We ran RPBE on Mn substituting for Mo at the coincidence interface of tetragonal MoSi2(110) with Ta-terminated WC-type TaN(0001) (1 solute per 0.71 nm², 4:9 surface unit cell match, twist angle 0.1°, TaN strain 2.8% and 2.5%) (remark: not checked against measurements; an idealized interface, with no sites tried inside the TaN) and found that its E_seg,min (from a substitutional site in bulk MoSi2, negative if bound) is -0.83 eV.